First-principles data

When Al₄Nb (No. 87) is calculated with PBEsol (remark: without LO-TO splitting), the highest-frequency Γ mode without LO–TO splitting is 328 cm⁻¹.
When Ti₂VSi₂C₅ (No. 156) is calculated with HSE06 (remark: without LO-TO splitting), the highest-frequency Γ mode without LO–TO splitting is 824 cm⁻¹.
When C₂H₄O₂SSe (No. 7) (pressurized to 1.5 GPa) is calculated with rVV10 (remark: without LO-TO splitting), the highest-frequency Γ mode without LO–TO splitting is 3125 cm⁻¹.
When Ga₄B₃As₇ (No. 146) is calculated with MACE-MPA-0 (machine-learned potential) (remark: without LO-TO splitting), the highest-frequency Γ mode without LO–TO splitting is 382 cm⁻¹.
We ran PBEsol on NiMnSc₂ (No. 123) (remark: without LO-TO splitting) and found that its highest-frequency Γ mode without LO–TO splitting is 232 cm⁻¹.
When FeSc₂Mg (No. 123) is calculated with HSE06 (remark: without LO-TO splitting), the highest-frequency Γ mode without LO–TO splitting is 295 cm⁻¹.
We ran SevenNet-l3i5 (machine-learned potential) on Nb₂Pb₄O₉ (No. 176) (remark: without LO-TO splitting) and found that its highest-frequency Γ mode without LO–TO splitting is 746 cm⁻¹.
We ran PET-OMat-S (machine-learned potential) on NiPd₂Fe (No. 10) (remark: without LO-TO splitting) and found that its highest-frequency Γ mode without LO–TO splitting is 280 cm⁻¹.
When TaLa₄As₂Te (No. 10) is calculated with HSE06 (remark: without LO-TO splitting), the highest-frequency Γ mode without LO–TO splitting is 177 cm⁻¹.
When Sn₂Co₂Ni (No. 51) is calculated with PET-OMat-S (machine-learned potential) (remark: without LO-TO splitting), the highest-frequency Γ mode without LO–TO splitting is 272 cm⁻¹.
When SrZnO2 (R-3m) is calculated with MACE-MPA-0 (machine-learned potential) (remark: without LO-TO splitting), the highest-frequency Γ mode without LO–TO splitting is 726 cm⁻¹.
When PtCu₆Rh (No. 187) is calculated with PET-OMat-S (machine-learned potential) (remark: without LO-TO splitting), the highest-frequency Γ mode without LO–TO splitting is 240 cm⁻¹.
When InScSe₂ (No. 166) is calculated with SevenNet-0 (machine-learned potential) (remark: without LO-TO splitting), the highest-frequency Γ mode without LO–TO splitting is 209 cm⁻¹.
When Ag₂Ni₅Zr (No. 139) is calculated with EAM (force field) (remark: without LO-TO splitting), the highest-frequency Γ mode without LO–TO splitting is 269 cm⁻¹.
When CoNaRb₂H₆ (No. 164) is calculated with SevenNet-0 (machine-learned potential) (remark: without LO-TO splitting), the highest-frequency Γ mode without LO–TO splitting is 1731 cm⁻¹.
When TiSc₂Ge (No. 63) is calculated with PBEsol (remark: doubtful: it relaxed to a cell whose proportions differ from the given one's by over 8%; without LO-TO splitting), the highest-frequency Γ mode without LO–TO splitting is 283 cm⁻¹.
We ran PET-OMAD-S (machine-learned potential) on CuAg (No. 123) (remark: without LO-TO splitting) and found that its highest-frequency Γ mode without LO–TO splitting is 209 cm⁻¹.
When Cr₂TaTiC₄ (No. 166) is calculated with PET-OMat-S (machine-learned potential) (remark: without LO-TO splitting), the highest-frequency Γ mode without LO–TO splitting is 654 cm⁻¹.
When Sn₂ZnCdRb₄ (No. 12) is calculated with r2SCAN (remark: without LO-TO splitting), the highest-frequency Γ mode without LO–TO splitting is 220 cm⁻¹.
We ran LDA on ZrTl6 (Fm-3m) (remark: without LO-TO splitting) and found that its highest-frequency Γ mode without LO–TO splitting is 136 cm⁻¹.
When InZr₄Hf (No. 65) is calculated with PET-MAD-S 1.6 (machine-learned potential) (remark: without LO-TO splitting), the highest-frequency Γ mode without LO–TO splitting is 176 cm⁻¹.